Calculated properties

TiMo₂Ni [R3̄m, no. 166]
functional: PET-OMat-S (machine-learned potential)
energy of formation: 0.21 eV/atom